compound & space group & case & method & result \\
\hline
CoCuIn3 & P3m1 & Sn substituting for In (next to 3 Co and 3 Cu), 1 in 18 & r2SCAN+rVV10 & density of states within about 0.4 eV of the Fermi level 0.381 states/eV per atom \\
Ti5Pt4Pd & P4/mmm & neutral Ti vacancy (site 2 of 3), 40-atom cell & BEEF-vdW & density of states within about 0.4 eV of the Fermi level 1.070 states/eV per atom \\
SnAuZr₄C₂ & #187 & neutral Cᵢ defect, supercell size: 32 atoms & HISS & density of states within about 0.4 eV of the Fermi level 0.354 states/eV per atom \\
W₅Ta₆Ti & #71 & neutral V_{Ta} defect (next to 1 Ti and 7 W), supercell size: 24 atoms & DFT (PBEsol) & density of states within about 0.4 eV of the Fermi level 0.966 states/eV per atom \\
Pt₃Fe & #123 & Re_{Fe} defect, 1 out of 8 & TASK & density of states within about 0.4 eV of the Fermi level 0.705 states/eV per atom; spin polarisation near the Fermi level -8.75 %; net spin moment of the cell 4.799 μB; largest spin moment on one atom 3.706 μB \\
IrWHf₂O₈ & #35 & neutral V_{Hf} defect (site 1 of 2), supercell size: 24 atoms & DFT (PBEsol) & density of states within about 0.4 eV of the Fermi level 0.379 states/eV per atom \\
RhIn2 & P4/mmm & - & WC & density of states within about 0.4 eV of the Fermi level 0.497 states/eV per atom \\
NbTi₄C₃N₂ & #166 & neutral V_{Nb} defect, supercell size: 40 atoms & DFT (r2SCAN) & density of states within about 0.4 eV of the Fermi level 0.238 states/eV per atom \\
Rh₆NbHf & #123 & neutral V_{Hf} defect, supercell size: 32 atoms & DFT (r2SCAN) & density of states within about 0.4 eV of the Fermi level 0.833 states/eV per atom \\
AlNiIrZr & #216 & Tl_{Al} defect, 1 out of 8 & DFT (PBEsol) & density of states within about 0.4 eV of the Fermi level 0.667 states/eV per atom \\
Sc₄SSe₅ & #12 & neutral S_{Se} defect (site 1 of 3), supercell size: 30 atoms & DFT (r2SCAN) & density of states within about 0.4 eV of the Fermi level 0.110 states/eV per atom \\
Zn₂Ag₂Sr₃P₄ & #164 & Si_{P} defect (4-fold site), 1 out of 16 & vdW-DF-C09 & density of states within about 0.4 eV of the Fermi level 0.102 states/eV per atom \\